Simulation summary

cubic indium oxide, Pd dopant on an In site (Pd(In)), indium site of S6 point symmetry, defect with charge +1 e / GGA-PBEsol / Pd–O distance to the 6 nearest O neighbors: 2.03 angstrom / harmonic palladium–oxygen stretch constant for the 6 closest oxygen atoms: 7.8 eV/Å²